Simulation summary

r²SCAN molecular dynamics predicts that a recoiling Si atom in SiC (P63mc) (4H polytype, on one of the polytype's inequivalent sites, bonded to 4 C, 192-atom cell at 0 K, kicked along [0 1 -1 0.21], 68° from pointing at a bonded neighbour, on a line that passes 1.7 Å from the Si atom 2.6 Å ahead, one trajectory after a recoil of 24.8 eV) has a PKA displacement magnitude Δr(t = 3.45 fs) of 0.44 angstrom, a PKA displacement magnitude Δr(t = 5.18 fs) of 0.66 angstrom, a PKA displacement magnitude Δr(t = 7.87 fs) of 0.98 angstrom, a PKA displacement magnitude Δr(t = 11.68 fs) of 1.39 angstrom, a PKA displacement magnitude Δr(t = 17.04 fs) of 1.87 angstrom and a PKA displacement magnitude Δr(t = 25.5 fs) of 2.40 angstrom.
r²SCAN molecular dynamics predicts that a recoiling O atom in HfO2 (monoclinic baddeleyite structure, axes a < b < c, β = 99°, bonded to 4 Hf, 192-atom cell at 0 K, kicked along [-1 0.34 0.28], 20° from pointing at a bonded neighbour, on a line that passes 0.7 Å from the Hf atom 2.0 Å ahead, one trajectory after a recoil of 29.7 eV) (remark: the pseudopotentials are a few % off in the closest collision) has a PKA displacement magnitude Δr(t = 311.86 fs) of 3.20 angstrom, a PKA displacement magnitude Δr(t = 469.35 fs) of 3.21 angstrom and a PKA displacement magnitude Δr(t = 701.85 fs) of 3.17 angstrom.
r²SCAN molecular dynamics gives the O knock-on in aluminum(III) oxide (corundum lattice, 190-atom box at 0 K, 56.3 eV transferred to an atom with 4 bonds to Al, knock-on direction roughly 3° from [101̄0], 39° from heading straight at a bonded atom, O atom 2.9 Å ahead lying 0.2 Å off the initial line of flight, single simulation) a PKA displacement magnitude Δr(t = 312.95 fs) of 4.79 angstrom.
r²SCAN molecular dynamics predicts that the N knock-on in trisilicon tetranitride (one simulation in a 182-atom β-Si₃N₄ cell at 0 K, 17.2 eV transferred to an atom outside the threefold axes with 3 bonds to Si, momentum tilted approx. 3° from [1̄010] and 55° from the direction of a bonded neighbour, N atom at forward distance 4.1 Å and lateral offset 0.5 Å) has a PKA displacement magnitude Δr(t = 2.96 fs) of 0.45 angstrom, a PKA displacement magnitude Δr(t = 3.73 fs) of 0.56 angstrom, a PKA displacement magnitude Δr(t = 5.35 fs) of 0.78 angstrom, a PKA displacement magnitude Δr(t = 7.97 fs) of 1.10 angstrom, a PKA displacement magnitude Δr(t = 11.92 fs) of 1.53 angstrom and a PKA displacement magnitude Δr(t = 18.21 fs) of 2.06 angstrom.
r²SCAN molecular dynamics gives the Ge knock-on in SiGe (#216) (PKA coordinated by 4 Si, 144-atom supercell, 0 K, recoil direction [0.32 -0.48 1], 26° from the direction to a bonded neighbor, impact parameter 1.1 Å with the Si atom 2.2 Å ahead, single trajectory, PKA energy 17.2 eV) a PKA displacement magnitude Δr(t = 668.33 fs) of 0.15 angstrom and a PKA displacement magnitude Δr(t = 996.23 fs) of 0.26 angstrom.
r²SCAN molecular dynamics predicts that the O knock-on in disilicon dinitride oxide (sinoite structure, c < b < a, PKA bonded to 2 Si, 200-atom supercell, 0 K, recoil along [0.34 -0.12 -1], 70° from the direction to a bonded neighbor, impact parameter 0.9 Å with the N atom 3.4 Å ahead, single trajectory, PKA energy 10.9 eV) has a PKA displacement magnitude Δr(t = 2.94 fs) of 0.33 angstrom, a PKA displacement magnitude Δr(t = 3.92 fs) of 0.44 angstrom, a PKA displacement magnitude Δr(t = 5.91 fs) of 0.65 angstrom, a PKA displacement magnitude Δr(t = 9.06 fs) of 0.95 angstrom, a PKA displacement magnitude Δr(t = 12.5 fs) of 1.24 angstrom and a PKA displacement magnitude Δr(t = 19.35 fs) of 1.68 angstrom.
r²SCAN molecular dynamics predicts that the Al knock-on in aluminium nitride (#186) (wurtzite, PKA bonded to 4 N, 192-atom supercell at 0 K, launched toward a bonded neighbor about 3° off that bond axis, 3° from the direction to a bonded neighbor, 108° from the c axis, impact parameter 0.1 Å with the N atom 1.9 Å ahead, single trajectory at a PKA energy of 20.6 eV) has a PKA displacement magnitude Δr(t = 3.78 fs) of 0.45 angstrom, a PKA displacement magnitude Δr(t = 4.81 fs) of 0.55 angstrom, a PKA displacement magnitude Δr(t = 7.3 fs) of 0.76 angstrom, a PKA displacement magnitude Δr(t = 11.38 fs) of 0.90 angstrom, a PKA displacement magnitude Δr(t = 15.92 fs) of 0.95 angstrom and a PKA displacement magnitude Δr(t = 23.72 fs) of 0.91 angstrom.
r²SCAN molecular dynamics predicts that the Si knock-on in elemental silicon (#227) (single 17.2 eV recoil event, 4 Si nearest neighbours, 144-atom supercell at 0 K, initial velocity ~3° from [210] and 38° from the vector to one of those neighbours, aimed to miss the Si atom 3.6 Å ahead by 1.4 Å) has a PKA displacement magnitude Δr(t = 4.18 fs) of 0.45 angstrom, a PKA displacement magnitude Δr(t = 5.26 fs) of 0.56 angstrom, a PKA displacement magnitude Δr(t = 7.51 fs) of 0.78 angstrom, a PKA displacement magnitude Δr(t = 11.25 fs) of 1.11 angstrom, a PKA displacement magnitude Δr(t = 16.88 fs) of 1.53 angstrom and a PKA displacement magnitude Δr(t = 24.44 fs) of 2.06 angstrom.